Relaxed structures from a DFT study of the reaction Ta(CH3)3Cl2* → Ta(CH2)(CH3)2Cl2* + H* on Si-terminated TaSi2(10-12) precovered with 13.8 H per nm²

They can include metastable forms and reference structures, such as a clean host or a free molecule. Learned potentials proposed many of the starting structures, and made any amorphous part.

A slab (H21Si60Ta27), relaxed in rev-vdW-DF2 with the first 45 atoms held:
108
Lattice="14.3049 0 0 -4.6427 10.6756 0 0 0 27.5" pbc="T T F"
Si 10.787 1.638 6
Si 6.519 2.264 6.038
Si -0.298 5.197 6
Si 9.74 5.822 6.038
Si 2.923 8.755 6
Si -1.344 9.381 6.038
Si 13.721 0.529 6.488
Si 2.636 4.087 6.488
Si 5.857 7.646 6.488
Ta 8.317 0.564 6.88
Si 4.068 1.101 6.86
Ta 11.538 4.123 6.88
Si 7.289 4.66 6.86
Ta 0.454 7.681 6.88
Si 10.509 8.218 6.86
Ta 0.257 3.004 7.31
Ta 3.478 6.563 7.31
Ta 6.698 10.121 7.31
Ta 1.67 0.107 7.74
Ta 4.891 3.665 7.74
Ta 8.112 7.224 7.74
Si 9.069 3.049 7.759
Si -2.015 6.607 7.759
Si 1.205 10.166 7.759
Si 12.182 1.921 8.132
Si 1.098 5.48 8.132
Si 4.319 9.038 8.132
Si 6.761 2.045 8.581
Si 2.493 2.671 8.62
Si 9.981 5.604 8.581
Si 5.714 6.229 8.62
Si -1.103 9.162 8.581
Si 8.935 9.788 8.62
Si 9.695 0.936 9.069
Si -1.389 4.494 9.069
Si 1.831 8.053 9.069
Si 0.042 1.508 9.442
Si 3.263 5.067 9.442
Si 6.483 8.625 9.442
Ta 4.291 0.971 9.461
Ta 7.512 4.53 9.461
Ta 10.733 8.088 9.461
Ta 10.536 3.411 9.891
Ta -0.548 6.97 9.891
Ta 2.672 10.528 9.891
Ta 11.951 0.502 10.305
Si 5.045 3.492 10.323
Ta 0.876 4.065 10.311
Si 8.261 6.995 10.321
Ta 4.086 7.637 10.295
Si -2.819 10.616 10.315
Si 8.192 2.289 10.687
Si 11.402 5.842 10.657
Si 0.314 9.403 10.674
Si 12.773 3.056 11.147
Si 1.708 6.636 11.154
Si 9.211 9.611 11.206
Si 4.932 10.163 11.168
Si 5.922 6.046 11.314
Si 2.707 2.501 11.5
Si 8.946 4.884 11.633
Si 5.644 1.372 11.671
Si -2.201 8.472 11.653
Ta 0.25 1.419 12.047
Ta 6.803 8.508 11.998
Ta 3.487 5.003 12.051
Si -0.697 5.438 12.083
Si 2.549 8.971 12.1
Si 10.311 1.95 12.171
Ta 3.376 0.144 12.428
Ta 6.633 3.745 12.365
Ta 9.708 7.35 12.502
Ta 7.919 0.828 12.815
Ta 11.202 4.438 12.83
Si 12.077 0.468 12.933
Si 4.341 7.509 12.936
Ta 0.067 7.96 12.87
Si 1.016 3.95 12.962
H 8.26 8.417 13.313
Si 7.299 6.145 13.405
Si -3.733 10.018 13.41
Si 4.375 3.024 13.452
Si -2.272 6.76 13.479
Si 0.988 10.304 13.476
H 0.738 1.099 13.779
Si 13.049 2.818 13.8
H 3.854 4.649 13.819
Si 1.851 6.229 13.79
Si 5.29 9.87 13.757
Si 8.664 3.176 13.923
H 8.878 6.369 13.934
H -2.162 10.18 13.978
H 4.284 0.512 14.079
H 5.969 3.559 14.098
H 10.685 7.585 14.147
H 8.965 0.525 14.324
H 10.014 4.129 14.263
H 6.676 0.493 14.4
H 11.855 5.351 14.417
H -1.181 7.517 14.422
H 0.878 8.868 14.394
H 3.946 2.641 14.83
H 6.732 6.47 14.759
H -4.215 9.797 14.812
H 2.184 6.001 15.245
H 5.512 9.538 15.207
H -0.952 2.52 15.251
H 8.555 3.165 15.429
